Computed values

[r2SCAN+rVV10] hydroxylated m-ZrO₂(1̄11) with 4.5 bridging OH/nm², gain peak (mostly the antisymmetric deformation of CH3 bonded to Si) in the infrared difference spectrum (after less before, reacting groups only, field normal to the surface, 20 cm-1 line width) of the step O-H* + SiMe3(NMe2) → O-SiMe3* + HNMe2, cell area 1.3 nm² (remark: not checked against measurements; the product may have lower forms): integrated absorption intensity A gained per cell, as for one IR line of equal height = 4.3 km/mol
[r2SCAN+rVV10] clean Si(001)-2×1, gain peak (mostly the symmetric Si-H stretch of SiH3 bonded to Ge) in the infrared difference spectrum (after less before, reacting groups only, field normal to the surface, 20 cm-1 line width) of the step SiH4(g) → SiH3* + H* (at neighbouring atoms of two dimers in one row (bare Si and bare Ge)), 2.4 nm² cell (remark: not checked against measurements; this method's intensities are noisy on Si and Ge, and weak ones by twofold or more; the product may have lower forms): integrated absorption intensity A gained per cell, as for one IR line of equal height = 22 km/mol